{"formula": "a-InGaZnO4 (cooling rate 3 K/ps)", "case": "O atom (bonded to 1 In and 2 Zn; 3.78 Å from the defect) at an O vacancy holding one H (charge -1; as H on metal; the missing O was bonded to 1 In and 2 Ga; nearest metals Ga at 1.6 Å, In at 1.6 Å, Ga at 2.2 Å, In at 3.1 Å and Ga at 3.6 Å)", "xc": "LAK on r²SCAN geometries", "remark": "such values missed their lab check; a learned potential made the glass; metals trap two of the electrons, and in HSE06 such forms are almost never as stable as charge +1", "¹⁷O C_Q [MHz]": 1.70}